DFT results

compound & space group & functional & result \\
\hline
tetragonal WTa & P4/nmm & r2SCAN meta-GGA & interband part of Im ε(ω) at a photon energy of 3 eV 18; interband part of Im ε(ω) at a photon energy of 5 eV 18 \\
triclinic Ni₂Mn₃FeP₆O₂₄ & P1 & r2SCAN+U & single-crystal elastic constant C11 220 GPa; single-crystal elastic constant C12 119 GPa; single-crystal elastic constant C13 109 GPa; single-crystal elastic constant C22 233 GPa; single-crystal elastic constant C23 107 GPa; single-crystal elastic constant C33 240 GPa \\
Rb3K2InCl6 & C2/m & r2SCAN+rVV10 & n-type DOS effective mass 1.3 m_e; conduction-band effective DOS at room temperature 3.9e+19 cm^-3; ΔE to next CB 0.48 eV; effective mass of holes 6.8 m_e; hole DOS effective mass 6.8 m_e; effective density of states at the valence band edge at room temperature 4.4e+20 cm^-3 \\
tetragonal Cu₃Sr₂O₄Br₂ & I4/mmm & r2SCAN+U & computed smallest direct band-gap energy Eg,dir 1.87 eV \\
Ba2IrAu3Sn4 & P-4m2 & r2SCAN meta-GGA & average QTAIM atomic volume of Ba 26.5 Å^3; average QTAIM atomic volume of Ir 26.9 Å^3; average QTAIM atomic volume of Au 27.6 Å^3; average QTAIM atomic volume of Sn 23.3 Å^3 \\
tetragonal Ag₂BaSbAs & P4/nmm & r2SCAN+rVV10 & compression modulus 64 GPa \\
monoclinic AuYTe₂ & Cm & r2SCAN+rVV10 & ratio of bulk modulus to shear modulus 2.79; vl 2.51 km s⁻¹; sound velocity vT (shear mode) 1.24 km s⁻¹; average speed of sound 1.39 km s⁻¹; Debye temperature TD 135 K; glass limit of κ_lat 0.29 W/m·K \\
monoclinic CuPd₆Mg₃ & P2₁/m & r2SCAN meta-GGA & computed Eg 0.0 eV \\